Simulation summary

r²SCAN run on NaCrSe2(11-20) (space group #160), 9.3 Å thick finished: theoretical Eg = 0.25 eV
r2SCAN+rVV10 run on LaRh6Sn4 (space group #187) finished: formation energy = -0.61 eV per atom
rMS-RPBEl run on Ti4CuGaN2 (space group #187), neutral Cu interstitial, 32-atom supercell, referenced to the pure elements (remark: doubtful: it includes the strain energy of another functional's geometry) finished: E_f = -0.06 eV
r²SCAN run on NbIr3AlSi (space group #139) finished: volume per atom = 14.0 Å3/atom
GGA-PBEsol run on Mn6BSi2 (space group #189) finished: volume per atom = 10.4 Å3/atom
OFR2 run on NaSO2Br(010) (space group #11), 11.0 Å thick finished: ionisation energy = 6.19 eV
rev-vdW-DF2 run on VWTaC3 (space group P3m1), (11-20) surface, 4.6 Å film (remark: doubtful: it includes the strain energy of another functional's geometry) finished: surface energy γ = 3.36 J/m²
r²SCAN run on TaVSi(100) (space group #129), 5.3 Å thick finished: average nearest-neighbor distance = 2.512 angstrom, film thickness t from the outermost nuclear positions = 3.719 angstrom, smallest interatomic separation = 2.436 angstrom
r²SCAN run on Cu8Al, (100) film, about 8 Å thick ({110} on the underlying cubic axes), with Co for the outermost Cu (remark: doubtful) finished: vacuum work function = 4.23 eV
GGA-PBEsol run on Ta2Al(001) (space group #141), 6.5 Å thick finished: mean density of states in a window of roughly ±0.2 eV centred on EF = 0.765 states/eV per atom
r²SCAN run on Y2FeCo3Si4 (space group #115) finished: unit-cell parameter a = 3.881 angstrom, c lattice constant = 9.630 angstrom
GGA-PBEsol run on NbSiSb(101) (space group #129), 9.9 Å thick finished: surface energy γ = 1.83 J/m²
r2SCAN+rVV10 run on CoSn8(10-10) (space group #189), 6.9 Å thick finished: vacuum work function = 4.24 eV
HSE run on SrAg2In5(010) (space group #71), 12.2 Å thick finished: mean density of states in a window of roughly ±0.2 eV centred on EF = 0.339 states/eV per atom
DFT-LDA run on Fe2CoNi(11-20) (space group #160), 4.9 Å thick finished: maximum atom-resolved spin moment = 3.015 Bohr magnetons
HSE12s run on MnCoPd6 (space group #123), neutral Pd vacancy (next to 4 Mn and 8 Pd), 32-atom supercell finished: mean density of states in a window of roughly ±0.4 eV centred on EF = 0.467 states/eV per atom, spin polarisation in the vicinity of the Fermi level = -45.76 %, net magnetic moment of the simulation cell (spin only) = 33.79 Bohr magnetons, maximum atom-resolved spin moment = 4.576 Bohr magnetons
r²SCAN run on Fe2CuAl3 (space group #123) (remark: doubtful; without LO-TO splitting) finished: top zone-centre optical mode = 367 1/cm
GGA-PBEsol run on HfZr2Fe4Co5 (space group #1) finished: mean density of states in a window of roughly ±0.4 eV centred on EF = 1.189 states/eV per atom, spin polarisation in the vicinity of the Fermi level = -25.55 %, maximum atom-resolved spin moment = 2.008 Bohr magnetons, enthalpy of mixing ΔH_mix from the R-3m end members HfZr2Co9 and HfZr2Fe9 = 1.067 meV/atom
r2SCAN+D3(BJ)-ATM run on Mg3Zn8Ga (space group #8), neutral Mg vacancy (next to 1 Ga, 3 Mg and 12 Zn), 36-atom supercell, referenced to the pure elements finished: E_f = 1.06 eV
HSE run on ScHfN (space group #156), neutral Hf on the Sc site, 27-atom supercell, referenced to the pure elements (remark: doubtful: it includes the strain energy of another functional's geometry) finished: E_f = 0.08 eV
DFT-LDA run on Ba2FeNbO6 (space group Fm-3m), neutral Nb vacancy, 40-atom cell (remark: not the ground state; doubtful: the moment doesn't fit the electron count, so bands are partly filled on this k-mesh) finished: net magnetic moment of the simulation cell (spin only) = 14.29 Bohr magnetons, maximum atom-resolved spin moment = 3.128 Bohr magnetons
r2SCAN+rVV10 run on monoclinic LaTaO4(001) (space group #14), 3.8 Å thick finished: electron affinity = 1.44 eV
HSE12 run on chalcopyrite BeGeN2(110), 4.4 Å thick finished: ionisation energy = 6.61 eV
MS0 run on YSeS (space group #1) finished: theoretical Eg = 2.32 eV